Simulation summary

Calculations on a single F-for-O substitution in a low-density model of amorphous InGaZnO$_4$ at 5.24 g/cm³ (mean over sites, Fermi level at the conduction band minimum, against ½F2 and ½O2) with r2SCAN (remark: a learned potential made the glass; not checked against measurements) yield a formation energy (charge +1) of -0.88 eV.
With rev-vdW-DF2, we obtain for CH3CH adsorbed on Si-terminated C54-TiSi2(111) (remark: this method missed its lab check) a formation energy (against CH4(g) and H2(g)) of 1.49 eV.